HgTlCl3 in Pnma, (0 0 1) surface, 13.9 Å film / DFT-PBEsol / electron affinity: 3.61 eV
ZnMgTe2, (110)-cut slab, about 11 Å thick / DFT-HSE06 / calculated smallest direct gap: 2.988 eV